* amorphous In-Ga-Zn oxide (In:Ga:Zn = 4:1:1), In atom (bonded to 5 O and 1 H; to 6 O without the defect; 2.08 Å from the defect) at an O vacancy holding one H (charge +1; as H on metal; the missing O was bonded to 4 In; nearest metals In at 2.1 Å, In at 2.2 Å, In at 2.3 Å, In at 2.8 Å and In at 3.8 Å): r²SCAN (remark: not checked against measurements; a learned potential made the glass; without the cell's charged background, about 0.2 eV higher per unit of positive charge; with the core hole its sign may differ) In 1s binding energy shift in the initial-state approximation, relative to the In mean in the pristine film 0.30 eV, initial-state indium 1s core-electron binding energy minus that of the same atom without the defect 0.44 eV
* amorphous oxide of In and Zn in the atomic ratio 5:1, In atom (with a share of the trapped electrons; neighbours O at 2.19, 2.24, 2.28 and 2.38 Å; nearest metal In at 2.81 Å; 2.91 Å from the defect) at interstitial H (charge -1; as a hydroxyl; nearest metals Zn at 2.4 Å, In at 2.6 Å, In at 2.9 Å, In at 3.0 Å and In at 3.0 Å): r²SCAN (remark: not checked against measurements; a learned potential made the glass; the structure isn't a minimum in HSE06; it may ionize in a larger cell; metals trap two of the electrons, and in HSE06 such forms are almost never as stable as charge +1; includes a lasting rearrangement of the glass; without the cell's charged background, about 0.2 eV higher per unit of positive charge; with the core hole its sign may differ) In 1s binding energy shift in the initial-state approximation, relative to the In mean in the pristine film 0.63 eV, initial-state indium 1s core-electron binding energy minus that of the same atom without the defect 0.15 eV
* amorphous indium gallium zinc oxide with an atomic ratio of In:Ga:Zn = 2:3:1, In atom (bonded to 5 O and 1 H; to 6 O without the defect; 2.08 Å from the defect) at an O vacancy with one H 3.4 Å away (charge -1; as H on metal; the missing O was bonded to 2 In, 1 Ga and 1 Zn; the metals nearest to the vacant site are In at 1.5 Å, In at 1.8 Å, In at 2.6 Å, In at 2.8 Å and Ga at 3.4 Å): r²SCAN (remark: not checked against measurements; a learned potential made the glass; metals trap two of the electrons, and in HSE06 such forms are almost never as stable as charge +1; without the cell's charged background, about 0.2 eV higher per unit of positive charge; with the core hole its sign may differ) In 1s binding energy shift in the initial-state approximation, relative to the In mean in the pristine film 0.92 eV, initial-state indium 1s core-electron binding energy minus that of the same atom without the defect 0.76 eV
* amorphous In-Ga oxide (In:Ga = 2:1), In atom (neighbours O at 2.08, 2.09, 2.14 and 2.19 Å; H at 1.83 Å; nearest metal In at 3.29 Å; 1.83 Å from the defect) at two interstitial H from a split H2 (charge 0; as one H on metal and a hydroxyl; the metals nearest to either H are In at 1.8 Å, Ga at 2.6 Å, In at 2.7 Å, In at 2.7 Å and In at 2.8 Å): r²SCAN (remark: not checked against measurements; a learned potential made the glass; with the core hole its sign may differ) In 1s binding energy shift in the initial-state approximation, relative to the In mean in the pristine film 0.05 eV, initial-state indium 1s core-electron binding energy minus that of the same atom without the defect 0.01 eV
* amorphous indium gallium zinc oxide with an atomic ratio of In:Ga:Zn = 3:2:1, In atom (bonded to 5 O; 3.25 Å from the defect) at interstitial H (charge -1; as H on metal; nearest metals Zn at 1.7 Å, Zn at 1.8 Å, Ga at 3.1 Å, Zn at 3.1 Å and Ga at 3.2 Å): r²SCAN (remark: not checked against measurements; a learned potential made the glass; usually not the lowest form at this charge; without the cell's charged background, about 0.2 eV higher per unit of positive charge; with the core hole its sign may differ) In 1s binding energy shift in the initial-state approximation, relative to the In mean in the pristine film 0.26 eV, initial-state indium 1s core-electron binding energy minus that of the same atom without the defect -0.09 eV
* amorphous In-Zn oxide (In:Zn = 2:1), In atom (with a share of the trapped electrons; neighbours O at 2.11, 2.17 and 2.18 Å; nearest metal In at 2.99 Å; 1.66 Å from the defect) at an O vacancy (charge 0; the missing O was bonded to 4 In; nearest metals In at 1.7 Å, In at 2.4 Å, In at 2.5 Å, In at 2.8 Å and Zn at 3.7 Å): r²SCAN (remark: not checked against measurements; a learned potential made the glass; includes a lasting rearrangement of the glass; with the core hole its sign may differ) In 1s binding energy shift in the initial-state approximation, relative to the In mean in the pristine film 0.46 eV, initial-state indium 1s core-electron binding energy minus that of the same atom without the defect 0.70 eV
* amorphous In-Zn oxide (In:Zn = 1:1), In atom (bonded to 5 O; 2.90 Å from the defect) at interstitial H (charge -1; as a hydroxyl; nearest metals In at 2.6 Å, Zn at 2.6 Å, In at 2.6 Å, In at 2.9 Å and Zn at 2.9 Å): r²SCAN (remark: not checked against measurements; a learned potential made the glass; metals trap two of the electrons, and in HSE06 such forms are almost never as stable as charge +1; includes a lasting rearrangement of the glass; without the cell's charged background, about 0.2 eV higher per unit of positive charge; with the core hole its sign may differ) In 1s binding energy shift in the initial-state approximation, relative to the In mean in the pristine film 0.03 eV, initial-state indium 1s core-electron binding energy minus that of the same atom without the defect 0.17 eV
* amorphous oxide of In and Ga in the atomic ratio 3:1, In atom (bonded to 5 O; to 6 O without the defect; 2.76 Å from the defect) at interstitial H (charge +1; as a hydroxyl; nearest metals In at 2.7 Å, In at 2.7 Å, In at 2.8 Å, In at 2.9 Å and In at 3.0 Å): r²SCAN (remark: not checked against measurements; a learned potential made the glass; includes a lasting rearrangement of the glass; without the cell's charged background, about 0.2 eV higher per unit of positive charge; with the core hole its sign may differ) In 1s binding energy shift in the initial-state approximation, relative to the In mean in the pristine film 0.03 eV, initial-state indium 1s core-electron binding energy minus that of the same atom without the defect 0.02 eV
* amorphous InGaZnO4 of low density (5.24 g/cm³), In atom (with a share of the trapped electrons; neighbours O at 2.10, 2.17, 2.20, 2.24 and 2.32 Å; nearest metal In at 2.86 Å; 1.98 Å from the defect) at an O vacancy with one H 2.6 Å away (charge -1; as H on metal; the missing O was bonded to 2 In and 2 Zn; the metals nearest to the vacant site are In at 1.6 Å, In at 2.0 Å, Zn at 2.2 Å, Zn at 2.3 Å and Ga at 3.4 Å): r²SCAN (remark: not checked against measurements; a learned potential made the glass; metals trap two of the electrons, and in HSE06 such forms are almost never as stable as charge +1; without the cell's charged background, about 0.2 eV higher per unit of positive charge; with the core hole its sign may differ) In 1s binding energy shift in the initial-state approximation, relative to the In mean in the pristine film -0.26 eV, initial-state indium 1s core-electron binding energy minus that of the same atom without the defect 0.31 eV
* amorphous oxide of In and Zn in the atomic ratio 1:3, In atom (bonded to 5 O; 3.37 Å from the defect) at an O vacancy holding two H (charge 0; as two H on metals; the missing O was bonded to 4 Zn; nearest metals Zn at 1.7 Å, Zn at 2.0 Å, Zn at 2.5 Å, Zn at 3.1 Å and Zn at 3.4 Å): r²SCAN (remark: not checked against measurements; a learned potential made the glass; includes a lasting rearrangement of the glass; with the core hole its sign may differ) In 1s binding energy shift in the initial-state approximation, relative to the In mean in the pristine film -0.07 eV, initial-state indium 1s core-electron binding energy minus that of the same atom without the defect 0.02 eV
* amorphous In-Ga-Zn oxide (In:Ga:Zn = 2:1:1), In atom (bonded to 5 O; to 6 O without the defect; 2.02 Å from the defect) at an O vacancy holding one H (charge -1; as H on metal; the missing O was bonded to 1 In, 1 Ga and 1 Zn; nearest metals Zn at 1.5 Å, Ga at 1.8 Å, In at 2.0 Å, Ga at 2.7 Å and Zn at 3.5 Å): r²SCAN (remark: not checked against measurements; a learned potential made the glass; the structure isn't a minimum in HSE06; it may ionize in a larger cell; metals trap two of the electrons, and in HSE06 such forms are almost never as stable as charge +1; without the cell's charged background, about 0.2 eV higher per unit of positive charge; with the core hole its sign may differ) In 1s binding energy shift in the initial-state approximation, relative to the In mean in the pristine film -0.10 eV, initial-state indium 1s core-electron binding energy minus that of the same atom without the defect 0.58 eV
* amorphous oxide of In and Ga in the atomic ratio 1:1, In atom (bonded to 5 O; to 4 O without the defect; 2.58 Å from the defect) at interstitial H (charge -1; as a hydroxyl; nearest metals Ga at 2.3 Å, Ga at 2.5 Å, In at 2.6 Å, Ga at 2.6 Å and In at 2.9 Å): r²SCAN (remark: not checked against measurements; a learned potential made the glass; metals trap two of the electrons, and in HSE06 such forms are almost never as stable as charge +1; includes a lasting rearrangement of the glass; without the cell's charged background, about 0.2 eV higher per unit of positive charge; with the core hole its sign may differ) In 1s binding energy shift in the initial-state approximation, relative to the In mean in the pristine film 0.17 eV, initial-state indium 1s core-electron binding energy minus that of the same atom without the defect -0.57 eV
* amorphous In-Ga-Zn oxide (In:Ga:Zn = 1:1:4), In atom (bonded to 5 O and 1 H; to 5 O without the defect; 1.88 Å from the defect) at an O vacancy holding one H (charge -1; as H on metal; the missing O was bonded to 1 In and 2 Zn; nearest metals Zn at 1.6 Å, Zn at 1.8 Å, In at 1.8 Å, In at 2.8 Å and Zn at 2.8 Å): r²SCAN (remark: not checked against measurements; a learned potential made the glass; metals trap two of the electrons, and in HSE06 such forms are almost never as stable as charge +1; without the cell's charged background, about 0.2 eV higher per unit of positive charge; with the core hole its sign may differ) In 1s binding energy shift in the initial-state approximation, relative to the In mean in the pristine film 0.10 eV, initial-state indium 1s core-electron binding energy minus that of the same atom without the defect -0.10 eV
* amorphous indium gallium zinc oxide with an atomic ratio of In:Ga:Zn = 2:1:3, In atom (bonded to 5 O; to 6 O without the defect; 2.56 Å from the defect) at an O vacancy (charge +2; the missing O was bonded to 2 In and 2 Zn; nearest metals In at 2.3 Å, In at 2.6 Å, Zn at 2.7 Å, Zn at 3.0 Å and Zn at 3.1 Å): r²SCAN (remark: not checked against measurements; a learned potential made the glass; without the cell's charged background, about 0.2 eV higher per unit of positive charge; with the core hole its sign may differ) In 1s binding energy shift in the initial-state approximation, relative to the In mean in the pristine film 0.13 eV, initial-state indium 1s core-electron binding energy minus that of the same atom without the defect 0.50 eV
* amorphous indium gallium zinc oxide with an atomic ratio of In:Ga:Zn = 10:1:1, In atom (with a share of the trapped electrons; neighbours O at 2.00, 2.17, 2.30 and 2.65 Å; nearest metal In at 2.88 Å; 4.3 Å from the defect) at interstitial H (charge -1; as a hydroxyl; nearest metals In at 2.7 Å, In at 2.8 Å, In at 2.8 Å, In at 3.0 Å and In at 3.0 Å): r²SCAN (remark: not checked against measurements; a learned potential made the glass; metals trap two of the electrons, and in HSE06 such forms are almost never as stable as charge +1; includes a lasting rearrangement of the glass; without the cell's charged background, about 0.2 eV higher per unit of positive charge; with the core hole its sign may differ) In 1s binding energy shift in the initial-state approximation, relative to the In mean in the pristine film 0.53 eV, initial-state indium 1s core-electron binding energy minus that of the same atom without the defect 0.35 eV
* amorphous indium gallium zinc oxide with an atomic ratio of In:Ga:Zn = 5:1:6, In atom (bonded to 6 O; 3.27 Å from the defect) at an O vacancy (charge 0; the missing O was bonded to 4 Zn; nearest metals Zn at 1.5 Å, Zn at 1.6 Å, Zn at 1.7 Å, Zn at 2.9 Å and Zn at 3.2 Å): r²SCAN (remark: not checked against measurements; a learned potential made the glass; with the core hole its sign may differ) In 1s binding energy shift in the initial-state approximation, relative to the In mean in the pristine film 0.51 eV, initial-state indium 1s core-electron binding energy minus that of the same atom without the defect 0.07 eV